crystal, theory, remark, result
gas-phase reaction TiCl4 + H2S → TiCl3(SH) + HCl, r2SCAN-D4//PBE0-D3(BJ), not checked against measurements, reaction enthalpy at 298 K 54.2 kJ/mol
gas-phase reaction BMe2(NiPr2) → BHMe2 + iPrN=CMe2, CCSD(T)//PBE0-D3(BJ), not checked against measurements, reaction enthalpy at 298 K 190.3 kJ/mol
gas-phase reaction GaI3 + HF → GaFI2 + HI, CCSD(T)//PBE0-D3(BJ), -, reaction enthalpy at 298 K 50.1 kJ/mol
the gas-phase ligand exchange NbI5 + AlCl3 → NbClI4 + AlCl2I, ωB97M-V//ωB97X-D3(BJ), not checked against measurements, reaction enthalpy at 298 K -0.5 kJ/mol; Gibbs energy of reaction at 100 °C and 1 bar -7.2 kJ/mol; Gibbs energy of reaction at 200 °C and 1 bar -9.2 kJ/mol; Gibbs energy of reaction at 300 °C and 1 bar -11.4 kJ/mol; Gibbs energy of reaction at 400 °C and 1 bar -13.5 kJ/mol